DFT results

DFT-r2SCAN gives a (10-10)-oriented Zr₅Ge₃C surface [P6₃/mcm, no. 193] a surface energy γ of 1.74 J/m2.

r2SCAN+rVV10 gives a (010)-oriented BaZn₂Sb₂ surface [Pnma, no. 62] a surface energy γ of 0.65 J/m2.

DFT-r2SCAN predicts that a (021)-oriented ScNiCu surface [Cmcm, no. 63] (NM calculation) has a surface energy γ of 1.68 J/m2.

r2SCAN+rVV10 predicts that a (110)-oriented monoclinic Cu₂GeS₃ surface has a surface energy γ of 0.61 J/m2.

DFT-PBEsol gives a (001)-oriented ScZr₂Sb surface [P4₂/mmc, no. 131] a surface energy γ of 1.44 J/m2.

DFT-r2SCAN predicts that a (20-21)-oriented LaIr surface [P6₃/mmc, no. 194] has a surface energy γ of 1.13 J/m2.

DFT-r2SCAN gives a (201)-oriented TlIn₃S₅ surface [C2/m, no. 12] a surface energy γ of 0.31 J/m2.

DFT-r2SCAN predicts that a (100)-oriented Cd₃Zn₂TeSe₄ surface [Imm2, no. 44] has a surface energy γ of 0.31 J/m2.

DFT-r2SCAN predicts that a (112)-oriented Hf₄NiGa surface [P4/mcc, no. 124] has a surface energy γ of 2.02 J/m2.

r2SCAN+rVV10 predicts that the (021) surface of Ag8Sn3WTe4S8 [Cm] has a surface energy γ of 0.34 J/m2.

r2SCAN+rVV10 predicts that the (10-10) surface of Y3Pd2 [R-3] has a surface energy γ of 1.26 J/m2.

DFT-r2SCAN predicts that a (112)-oriented Hf₃GeO₈ surface [I-42m, no. 121] has a surface energy γ of 1.52 J/m2.

DFT-r2SCAN predicts that the (100) surface of elpasolite Cs2NaYF6 [Fm-3m] has a surface energy γ of 0.37 J/m2.

r2SCAN+U+rVV10 predicts that the (001) surface of GdV2O4 [Fddd] has a surface energy γ of 1.74 J/m2.

DFT-r2SCAN predicts that a (101)-oriented SrPd₂Zn₂ surface [I4/mmm, no. 139] has a surface energy γ of 1.02 J/m2.

DFT-r2SCAN gives the (01-15) surface of Zr5Sn2C3 [R-3m] a surface energy γ of 1.83 J/m2.